monoclinic ZrO2 (space group P21/c, No. 14), aluminum replacing zirconium neighboring a vacancy on the oxygen sublattice, charge +1, on the O site with 3 Zr at 2.05 to 2.16 Å, atom: Zr with 6 O at 2.04 to 2.22 Å, 2.3 Å from the defect
functional: PBEsol ΔSCF on r²SCAN geometries
remark: such values missed their lab check, which had only other elements
Zr 3d core-level shift relative to the perfect crystal: 0.32 eV

4H-SiC (space group P63mc, No. 186), copper replacing carbon, 4H polytype, quasi-cubic (k) C site, neutral, 3 unpaired electrons, 1e20 defects/cm³, averaged over directions
functional: r²SCAN + T-matrix and Boltzmann transport
remark: this method missed its lab check; leaves out scattering by the defect's spin or reorientation
lattice thermal conductivity κL at 300 K in the mass-only approximation for defect scattering: 217 W m-1 K-1
κ_lat at 300 K with the defect modeled as a pure force-constant perturbation: 235 W m-1 K-1

bare Mo(110), reaction [C2H5O]* + Mo(NtBu)2(NMe2)2 → NMe2* + [C2H5O]Mo(NtBu)2(NMe2) (Mo(NtBu)2(NMe2)2 = bis(tert-butylimido)bis(dimethylamido)molybdenum) at a full inhibitor layer of ethanol (bound by EtOH → C2H5O* + ½ H2; 5.9 per nm²), 1.54 nm² cell, gas at 10 Pa
functional: transition-state theory on rev-vdW-DF2//r²SCAN+rVV10
remark: not checked against measurements; from a constrained structure, not a true saddle; the separated products may be too high; with estimated vibrations
common logarithm of the net per-site reaction rate in s⁻¹ at 150 °C, competition from other reactions ignored: -21.5
common logarithm of the net per-site reaction rate in s⁻¹ at 250 °C, competition from other reactions ignored: -18.7
common logarithm of the net per-site reaction rate in s⁻¹ at 350 °C, competition from other reactions ignored: -16.7

gas-phase dissociation In(NMe3)⁻ → In⁻ + NMe3
functional: ωB97M-V//ωB97X-D3(BJ)
remark: not checked against measurements; an atom's spin-orbit lowering may be too small; more diffuse functions might bind the anion more; the ion is at best metastable; a dipole-bound anion wouldn't show in this basis
dissociation energy D_0: 0.08 eV

gaseous SiF3(SMe), name: trifluoro(methanethiolato)silane
functional: ωB97M-V//ωB97X-D3(BJ)
energy of the optimised cation relative to the vertically ionised molecule: -0.43 eV

H-covered Si(001)-2×1, reaction SiHCl(g) + H* → SiH2Cl* (insertion in a surface bond) at a surface Si atom, 2.36 nm² cell
functional: r²SCAN+rVV10
zero-point correction to Ea from the adsorbed state: -0.02 eV
ΔZPE of the transition state relative to the separated reactants: 0.03 eV
ZPE contribution to the adsorption energy of the precursor state before reaction: 0.05 eV
ZPE contribution to the overall reaction energy, from the separated reactants to the product: 0.11 eV

Cl2 adsorbed on bare GaN(10-10), coverage 1.01 per nm², intact
functional: r²SCAN+rVV10
remark: at best metastable, as a reacted form is lower in r2SCAN+rVV10
surface deformation energy: 0.12 eV
adsorbate strain energy (distortion/interaction analysis): 0.34 eV
interaction energy between the deformed adsorbate and the deformed surface: -1.37 eV
nonlocal dispersion component of E_ads: -0.17 eV
ZPE change on adsorption: 0.02 eV
harmonic wavenumber of the highest-frequency adsorbate mode: 355 cm-1

bare RuAl(110), C atom (bonded to H and 2 C, and to Ru of the surface) of intact adsorbed acetylacetone (enol), coverage 1.00 per nm²
functional: r²SCAN on r²SCAN+rVV10 geometries
ground-state Bader charge of C: -0.03 e
QTAIM charge of C in the presence of the core hole, including the hole's charge: -1.21 e
ΔN_Bader of the adsorbate (core-hole state minus ground state, overestimates charge transfer): 0.79

NiNbAs (space group Pnma, No. 62), r2SCAN structure, axes b < a < c
functional: r²SCAN + Boltzmann transport with a constant mean free path
remark: not checked against measurements
transverse Lorentz-force magnetoresistance Δρ/ρ (mean over three axes, B × MFP = 100 T nm): 7.8 %
transverse Lorentz-force magnetoresistance Δρ/ρ (mean over three axes, B × MFP = 1000 T nm): 210 %
orbital magnetoresistance with field parallel to current (average of three axes, B times mean free path = 100 T nm): 4.1 %
orbital magnetoresistance with field parallel to current (average of three axes, B times mean free path = 1000 T nm): 44 %

initially bare Cu(111), after adsorbing 1.5 Cl per nm², removal of one surface atom as CuCl(g), 0.66 nm² cell
functional: r²SCAN+rVV10
remark: not checked against measurements; an upper bound
lowest-energy removal cost among the sites examined, any ligands taken off the surface: 4.76 eV

amorphous organosilicate dielectric (SiCOH) averaging 0.67 methyl groups per silicon atom (simulated as Si27C18O45H54), one HCl molecule
functional: rev-vdW-DF2 on r²SCAN+rVV10 geometries
remark: not checked against measurements; the glass is a bond-switching model
median lowest-site insertion energy E_ins (5 cells, free-gas reference, negative = bound): -0.41 eV

gaseous LaCl3(NHMe2), name: trichloro(dimethylamine)lanthanum
functional: ωB97M-V without VV10//ωB97X-D3(BJ)
electric dipole moment: 4.44 D

TaAl3 (space group I4/mmm, No. 139), site-exchange disorder, D022 structure, long-range order parameter 0.00, where 1 is ordered and 0 random
functional: PBEsol
remark: a cell changed shape, which a film might not allow
density ρ: 6.68 g/cm3
volumetric strain with respect to the ideal crystal with an equal number of sites (error bar of at least 0.5 percentage points): 4.3 %

the aqueous cleavage of the Si-O bond of Si(NH2)(OH)2-OSiH3 (a cluster model of silicon oxynitride) by acid hydrolysis with H3O⁺, 3 further explicit waters, etchant at 1 mol/L, associative path
functional: DLPNO-CCSD(T)/CBS//B3LYP-D4 plus ωB97M-V/SMD solvation
remark: this method missed its lab check
Gibbs free energy change at 25 °C on going from the separated reactants to transition state 4 (breaking of the Si-O bond): 25.8 kJ mol⁻¹
Gibbs free energy of the product complex relative to the separated reactants at 25 °C: 12.3 kJ mol⁻¹

W_4/β-Si3N4(10-10) with surface NH2 and NH densities of 4.5 and 4.5 nm⁻², respectively, unreacted with the surface
functional: HSE06+D3(BJ)//r²SCAN+rVV10
remark: the same calculation in r2SCAN+rVV10 missed its lab check; rests on an intact structure that is metastable against reacting with the surface; the flat form isn't level
energy of the heaped or upright form less the flat-lying form: -0.33 eV

the gas-phase reaction Pt(MeCp)(CH3)3 → Pt(MeCp)(CH3) + C2H6
functional: transition-state theory on r²SCAN-D4//PBE0-D3(BJ) with Lindemann falloff
remark: the same calculation in ωB97M-V missed its lab check on main-group rates
log10 k(T, p) in s⁻¹ for T = 300 °C, p = 100 Pa, bath gas N2: -5.1

amorphous SiO2 surface with 1.4 free OH/nm², etch step (*O)3Si(OH) + HF(g) → (*O)2SiF(OH) + *OH (HF breaking the Si-O back bond), at the Si that starts bonded to O at 1.62, O at 1.63, O at 1.65 and O at 1.66 Å, whose 1.66 Å bond breaks, 1.45 nm² cell
functional: HSE06-D3(BJ)//r²SCAN+rVV10 with a CCSD(T) cluster correction
remark: r2SCAN+rVV10 missed its lab check on barriers; one patch of a glass that a learned potential made; one site of one small amorphous model; the surface is metastable, as it has a lower form
activation energy Ea with respect to the adsorbed reactant state: 0.91 eV
relative TS energy (separated reactants = 0): 0.56 eV
back-reaction barrier: 2.49 eV

Si(110) surface with all other surface sites capped by H, reaction GeH3* + H* → GeH2* + H2(g) (elimination from an adsorbed fragment; the group's H leaves with the other site's H) at two bonded surface atoms (Ge-GeH3 and Ge-H), 1.25 nm² cell
functional: r²SCAN+rVV10
remark: the path's product lies well above the lowest
zero-point energy correction to the reaction energy to the separated products: -0.15 eV

Me-amd adsorbed on Ru(10-11), Me-amd: N,N'-dimethylacetamidinate
functional: rev-vdW-DF2
net atoms-in-molecules (AIM) charge of the adsorbate: -0.61 e
work function change upon adsorption at one adsorbate per 0.93 nm²: -1.30 eV
highest adsorbate normal-mode frequency (harmonic approximation): 3037 cm-1

Sb substituting for Si at the coincidence interface of Si-terminated CoSi2(111) with Ru(0001), substituting for Si 2.5 Å from the interface plane, one solute atom per 0.86 nm², matched at 7:13 surface cells, rotated by 5.2°, Ru strained by 2% and 2%
functional: r2SCAN
remark: not checked against measurements; an idealized interface, with no sites tried inside the Ru
segregation energy relative to a substitutional site in bulk CoSi2 (negative = favorable segregation): 0.43 eV

AlN (space group P63mc, No. 186), ordered alloy with S substituting for 1 of 8 N atoms, wurtzite structure, neutral Al8N7S cell of symmetry P3m1, in shear on (10-10) along [-12-10], other stresses relaxed
functional: r2SCAN
remark: run without spin, though a magnetic state lies lower at the highest stress
ε⊥ (normal to the slip plane) at shear strain γ = 21%: 2.9 %
ε⊥ (normal to the slip plane) at shear strain γ = 22.8%: 3.3 %
ε⊥ (normal to the slip plane) at shear strain γ = 24.5%: 3.5 %
ε⊥ (normal to the slip plane) at shear strain γ = 28%: 4.0 %

reaction O2* → 2 O* on Ir(111) precovered with 1.2 (MeCp) per nm², 1.61 nm² cell
functional: harmonic transition-state theory on RPBE//rev-vdW-DF2
log10 of the rate constant of the forward reaction in s⁻¹ at 200 °C: 12.0
log10 of the rate constant of the forward reaction in s⁻¹ at 300 °C: 12.2
log10 of the rate constant of the forward reaction in s⁻¹ at 400 °C: 12.3
common logarithm of the rate constant of the back reaction in s⁻¹ per site, at 300 °C and unit coverages: -5.1

SiF3I on CsCl-type RuSi(110) terminated by both Ru and Si
functional: RPBE//rev-vdW-DF2
remark: the same calculation in rev-vdW-DF2 missed its lab check
Ead (negative = bound): 0.22 eV
ΔEf [HF(g)/SiH4(g)/HI(g)/H2(g) reference]: -3.76 eV

3R-MoS2 (space group R3m), Na on Mo's site
functional: HSE06
shortest Na–S bond length, q = -3: 2.56 Å
displacement of Na from the lattice site in charge state -3: 0.02 Å